Ga₂NAs (P4̄m2), under +1.12% shear between [100] and [001]
functional: PET-OMAD-S (machine-learned potential)
total energy per atom referenced to zero strain: 0.522 meV/atom
shearing stress: 0.823 GPa

SnCdCu₂O₄ (C2/m), biaxial ε∥ = -1%, (001) plane
functional: PBEsol
total energy per atom referenced to zero strain: 2.218 meV/atom
average in-plane stress (tensile positive): -2.274 GPa

Al₃InPAs₃ (Pm), [001] axis strained uniaxially by -0.8%
functional: PET-OMat-S (machine-learned potential)
total energy per atom referenced to zero strain: 0.439 meV/atom
uniaxial stress (+ tensile, − compressive): -0.742 GPa

tetragonal PbTiO3 (P4mm), +1.6% biaxial strain in the (001) plane
functional: PBEsol
total energy per atom referenced to zero strain: 3.475 meV/atom
average in-plane stress (tensile positive): 2.950 GPa